DFT results

HSE03 run on iron oxide (Fe₂O₃) [R-3c] (remark: doubtful) finished: calculated band gap = 1.8 eV [experiment: band gap 2.2 eV (hematite, direct)]
AM05 run on Ga₂InAsSb₂ [Imm2], +4.5% uniaxial strain along [001], other dimensions held finished: calculated band gap = 0.0 eV